crystal  symmetry  case  theory  remark  result
Bi2 Mg1 Sr2  Cmc2_1, orthorhombic  at 300 K  r2SCAN+rVV10  -  lattice thermal conductivity along the a axis 2.0 W/m-K; κ_ph ∥ b 1.2 W/m-K; lattice thermal conductivity along [001] 1.4 W/m-K
As1 Te1 Ti1  Immm, orthorhombic  -  DFT (r2SCAN)  -  average frequency weighted by the Ti partial VDOS 235 cm⁻¹; average frequency weighted by the As partial VDOS 162 cm⁻¹; average frequency weighted by the Te partial VDOS 127 cm⁻¹
As2 O8 Sc1 Y1  I-4m2, tetragonal  at 600 K  DFT (r2SCAN)  -  lattice thermal conductivity along the a axis 3.5 W/m-K; κ_ph ∥ b 3.5 W/m-K; lattice thermal conductivity along [001] 4.3 W/m-K
Ag2 Ba1 F8 Ir1  P2/m, monoclinic  -  DFT (r2SCAN)  has imaginary modes; without LO-TO splitting  highest phonon wavenumber at q = 0 (without LO–TO splitting) 565 cm⁻¹
lead fluoride  Fm-3m, cubic  -  DFT (r2SCAN)  -  F_vib(50 K) 27 meV per atom; F_vib(100 K) 22 meV per atom; F_vib(200 K) -1 meV per atom; F_vib(298 K) -35 meV per atom; F_vib(600 K) -182 meV per atom; F_vib(1000 K) -436 meV per atom
Co2 Mg1 O6 Sb1  R3, rhombohedral  -  r2SCAN+U  -  root-mean-square displacement of oxygen along the c axis at 298 K 0.073 Å; O RMS displacement ⊥ c at 298 K 0.067 Å
tetracalcium phosphate  P2_1, monoclinic  -  DFT (r2SCAN)  signs depend on the cell's orientation  piezoelectric strain constant d34 -1.6 pC/N; piezoelectric strain constant d36 1.1 pC/N
Cu1 Dy1 Pb1 Se3  Pnma, orthorhombic  -  DFT (r2SCAN)  -  F_vib(50 K) 19 meV per atom; F_vib(100 K) 11 meV per atom; F_vib(200 K) -18 meV per atom; F_vib(298 K) -59 meV per atom; F_vib(600 K) -228 meV per atom; F_vib(1000 K) -513 meV per atom